First-principles data

Task: estimate the DD-PBE0 on HSE06 geometries result for Ag on Mg's site in MgO in Fm-3m (charge +2, spin 1/2, about D4h symmetry).
Answer: total silver spin population 0.32 electrons, total magnesium spin population 0.00 electrons and total oxygen spin population 0.69 electrons

Q: What does r2SCAN+rVV10 give for a bilayer of GaSe-type Ga2SSe (Se-Ga-Ga-S from the bottom) on HfS2 sliding from AbC AbbA to AbC BccB stacking (sites lettered from the bottom, anions in capitals, strained to a common lattice) (remark: not checked against measurements; the shear stress is rough)?
A: The peak interlayer shear stress (out of AbC AbbA stacking) is 334 MPa.

Task: estimate the PBEsol (partly with r2SCAN force constants) + T-matrix and Boltzmann transport result for Cr_Al in sapphire (Al₂O₃) (charge -1, 4 unpaired electrons, no free-carrier scattering, 1e20 defects/cm³) (remark: the same calculation in r2SCAN missed its lab check on dopants that give free carriers; the defect's scattering is probably a little low; leaves out scattering by the defect's spin or reorientation; sensitive to a small gap between the defect's levels).
Answer: average inverse relaxation time for phonon-defect scattering at 2 THz (force-constant change ΔK only) 0.90 ns⁻¹, average inverse relaxation time for phonon-defect scattering at 3 THz (force-constant change ΔK only) 6.0 ns⁻¹, average inverse relaxation time for phonon-defect scattering at 4 THz (force-constant change ΔK only) 31 ns⁻¹, average inverse relaxation time for phonon-defect scattering at 6 THz (force-constant change ΔK only) 94 ns⁻¹, average inverse relaxation time for phonon-defect scattering at 8 THz (force-constant change ΔK only) 89 ns⁻¹ and average inverse relaxation time for phonon-defect scattering at 12 THz (force-constant change ΔK only) 110 ns⁻¹

Q: What does r²SCAN give for N on Si's site with added H near the interface of pseudomorphic Si0.5Ge0.5 on Si(001) (3.1 Å into the Si from interface 1) (remark: one site in one model; not checked against measurements)?
A: The passivation reaction energy Er (products minus reactants) using H₂ molecules as the reference, with the Fermi level halfway between the Si₀.₅Ge₀.₅ band edges is -0.56 eV.

Q: What does r2SCAN+rVV10 give for Mg+Ti co-substituted Al₀.₇₅Sc₀.₂₅N in the zinc blende structure (cation site fractions: Mg 8.33%, Ti 8.33%) (stress-free, one quasi-random Al28Sc12Ti4Mg4N48 cell)?
A: The effective coordination number of aluminum is 4.0, the average bond length of Al is 1.911 Å, the effective coordination number of scandium is 3.9, the average bond length of Sc is 2.065 Å, the effective coordination number of magnesium is 4.0 and the average bond length of Mg is 2.065 Å.

Task: estimate the optB86b-vdW on r2SCAN geometries result for Irᵢ in MoP in P6̄m2 (remark: not checked against measurements).
Answer: solution energy of Ir relative to bulk Ir 5.51 eV

Task: estimate the HSE06 result for Ru_Zr in m-ZrO₂ (charge -1, spin 1/2, about C1 symmetry, nucleus: Zr with 7 O at 2.05 to 2.29 Å, 3.33 Å from the atom with the most spin) (remark: not checked against measurements).
Answer: ⁹¹Zr quadrupole coupling constant CQ -26.4 MHz and asymmetry parameter η 0.09

Q: What does RPBE//r2SCAN+rVV10 give for the etch step *W + *I → WI(g) (the W is an adatom, and takes I from the terrace) on W(110) with a terrace I density of 0.9 per nm² (1.13 nm² cell) (remark: not checked against measurements; the open-shell product is less sure)?
A: The ΔEr for forming the separated products is 6.42 eV and the E_des(product) is 6.27 eV.

Q: What does optB88-vdW//rev-vdW-DF2 give for the reaction 26 TiSi(s) + Ti(N(CH3)2)3Cp(g) → 13 TiSi2(s) + 11 TiC(s) + 3 TiN(s) + 23/2 H2(g) (remark: this method missed its lab check, putting depositions too far uphill)?
A: The reaction energy (electronic) is -9.02 eV, the reaction Gibbs energy at 200 °C with all gaseous species at partial pressures of 1 bar is -17.53 eV, the reaction Gibbs energy at 300 °C with all gaseous species at partial pressures of 1 bar is -18.74 eV and the reaction Gibbs energy at 400 °C with all gaseous species at partial pressures of 1 bar is -19.95 eV.

Q: What does r²SCAN give for MgZnO2 (Pmc21) with Ge on 12.5% of the Mg sites (2.6×10²¹ cm⁻³) (ordered alloy, periodic array of neutral dopants, at the undoped r2SCAN lattice, no spin-orbit coupling) (remark: not checked against measurements; the host is distorted throughout the cell; the valence band edge is ill-defined)?
A: The computed average energy of the Ge s in-gap band measured from the valence-band maximum is 1.34 eV, the computed Ge s in-gap band minimum above the valence-band edge is 1.13 eV, the computed top of the Ge s level in the gap above the valence band edge is 1.46 eV, the f_occ of the Ge s in-gap level is 100 % and the Ge-projected weight of the Ge s-derived gap state is 30 %.

Q: What does HISS give for an N dangling bond (backed by two Si) with added H near the interface of SiO2 on Si3N4 (model 2) (5.1 Å into the amorphous Si3N4 from interface 1) (remark: one site in one model; a lower structure may be missing; not checked against measurements)?
A: The Eb(H) at constant q = 0 (vs. free H atom, Eb > 0 means bound) is 5.00 eV, the hydrogen binding energy (positive when bound, relative to the free atom) for EF at the top of the valence band of amorphous Si₃N₄ is 4.37 eV, the binding energy with respect to atomic H (positive = exothermic binding) at EF = EV + Eg/2 of amorphous Si₃N₄ is 4.01 eV and the dissociation energy for release of a free H atom, EF = E_CBM of a-Si₃N₄ is 1.37 eV.

Task: estimate the RPBE on r2SCAN geometries result for La_Si in TiSi₂ in Cmcm (the lowest of the inequivalent sites) (remark: not checked against measurements).
Answer: dissolution energy of La with elemental bulk La and Si as reference states 3.61 eV

Q: What does HSE06 ΔSCF on r2SCAN+rVV10 geometries give for a surface Hf atom (bonded to 6 O, and to O of the adsorbate; 1.8 Å below the adsorbate-free surface's top heavy atom) beside the adsorbed product of the step O-SiH2(NEt2)* + H2O → O-SiH2(OH)* + HNEt2 (earlier: SiH2(NEt2)2 binds at O-H and loses NEt2 as HNEt2) on hydroxylated monoclinic HfO2(-111), with 2.3 terminal OH and 2.3 bridging OH per nm² (coverage 0.76 per nm²) (remark: its lab check passed, but had no case like this; its calibration, in a metal, may not carry over; the product may have lower forms; less sure for a transition metal in a compound)?
A: The EB(Hf 4f7/2) (adsorbate-free surface E_vac = 0, calibrated to one experimental line) is 21.46 eV.

Q: What does rev-vdW-DF2 give for the TS for O penetration into the Co/Si-terminated CoSi₂(110) surface (1.2 O atoms/nm², between its most stable site up to 2.15 Å deep and that 2.15 to 4.3 Å deep)?
A: The z(O) − z(top atoms of clean surface) is -1.64 Å, the distance from the oxygen atom to its nearest silicon neighbor is 1.72 Å, the distance from the oxygen atom to its nearest cobalt neighbor is 1.89 Å and the Bader charge on O is -1.54 e.

Q: What does r2SCAN+rVV10 give for an F atom (bonded to Mo, and to La of the surface; accepting 2 H bonds from O) of intact adsorbed MoF6 on hydroxylated hexagonal La2O3(0001), with 10.0 OH per nm² (coverage 0.83 per nm²) (remark: one of several forms of this termination; the surface is metastable, as it has a lower form; a bond of the surface opens)?
A: The bond length d(F-Mo) is 2.04 Å, the adsorbate–substrate bond distance d(F–La) is 2.55 Å, the min. accepted H-bond length (H···A, donor O) is 2.08 Å and the perpendicular height above the outermost heavy atom of the adsorbate-free substrate is 0.8 Å.

Task: estimate the r2SCAN ΔSCF on r2SCAN+rVV10 geometries result for an N atom (in H3N2; bonded to 2 H and N, and to Zn of the surface; donating an H bond to O) of the adsorbed product of the step OH* + N2H4 → NHNH2* + H2O on ZnO(0001) (wurtzite, hydroxylated, 5.6 bridging OH/nm²) (coverage 0.92 per nm²) (remark: the slab has an unscreened polarization field; the slab's own field lowers the top's lines by roughly 0.2 eV against the substrate's; the product may have lower forms).
Answer: EB(N 1s) (adsorbate-free surface E_vac = 0, calibrated to one experimental line) 403.40 eV